Simulation summary

When Ga4Al3Sb4As3 (Imm2) is calculated with PBEsol, the K0 is 59 GPa.
When BaCdBiF (P4/nmm) is calculated with r2SCAN, the average volume per atom is 27 A^3/atom.
When Mg2SnTe4 (I-42m) is calculated with HSE06, the calculated minimum direct band gap is 2.122 eV, the Voigt–Reuss–Hill shear modulus is 10.36 GPa, the Young's modulus (Voigt–Reuss–Hill average) is 26.57 GPa, the c11 is 28.37 GPa, the c12 is 11.46 GPa and the c13 is 18.95 GPa.
We ran HSE06 on BiOF (R-3m) and found that its calculated bandgap energy is 4.4 eV. Experimentally, BiOF (P4/nmm) has a band gap of 3.4 eV.